Simulation summary

With r2SCAN+rVV10, we obtain for R3̄m Sb₂Te₂Se (0001) with a Pm3̄n Nb₃Sn (111) overlayer a d_min (film–substrate) of 2.80 Å and an interface dipole of -1.12 eV.

With r2SCAN+rVV10 with HSE06 band edges, we obtain for the P6₃mc PbI₂ (0001) [4H polytype]/R3̄m RbSmS₂ (0001) interface, coincidence cell 2 (remark: 4f levels left out) a barrier height for holes going from the film to the substrate of -2.16 eV and a barrier height for electrons going from the substrate to the film of -3.05 eV.

Calculations on the Immm Na₂PtO₂ (001)/P4₂/mnm SnO₂ (100) interface, coincidence cell 2 with r2SCAN+rVV10 with HSE06 band edges yield a barrier height for holes going from the film to the substrate of 1.02 eV and a barrier height for electrons going from the substrate to the film of 1.35 eV.

Calculations on I4₁/a SrZnF₄ (001) with a Pm3̄m KTaO₃ (100) overlayer with r2SCAN+rVV10 yield a W_sep of 0.692 J m⁻², a d_min (film–substrate) of 2.52 Å and an interface dipole of -1.61 eV.

With r2SCAN+rVV10, we obtain for the interface between Au (001) and MgWO₄ (010) (wolframite type) an interfacial distance of 2.48 Å.

With r2SCAN+rVV10 with HSE06 band edges, we obtain for Fm-3m Ag(100) on F-43m HfPdSn(100) (remark: this method failed a lab check: a barrier's change between two metals on one substrate) an n-type Schottky barrier height of 0.136 eV and a p-type Schottky barrier height of 0.445 eV.

With DFT-r2SCAN, we obtain for an amorphous SiO₂/HfO₂ stack with an oxide layer whose cations are 50% polonium and 50% radium (remark: a learned potential made the glass) an added thickness of 3.46 Å and a (E − E_crystalline oxide) per cation of -0.815 eV.

With r2SCAN+rVV10, we obtain for the interface between Re (0001) and SrF₂ (111) (fluorite type) an interfacial distance of 2.47 Å.